Simulation summary

formula; symmetry; method; remark; energy of formation [eV per atom]
MoLaN2; No. 123; r²SCAN; -; -1.2
silver metaborate; No. 122; rev-vdW-DF2; -; -1.5
Co3PtAl4; R3; r²SCAN; -; -0.6
Al3Sc2LaN6; No. 156; LDA; -; -1.6
Cs2SiAs2; No. 72; PBEsol+D3(BJ); -; -0.6
Ba6Se3TeS2; No. 12; PBEsol; -; -2.0
ZnHg4Se4Te; No. 44; LDA; -; -0.3
PtCr3Hf2; No. 166; PET-OMat-S (machine-learned potential); -; -0.3
GaAl2In2Sb4As; No. 44; SevenNet-l3i5 (machine-learned potential); -; -0.2
ordered Ta0.25Nb0.75B; No. 8; WC; doubtful: it includes the strain energy of another functional's geometry; -0.8
Zn4CsP2As; No. 123; MACE-MPA-0 (machine-learned potential); -; -0.3
Ga2Te4S; No. 12; SevenNet-0+D3(BJ) (machine-learned potential); -; -0.1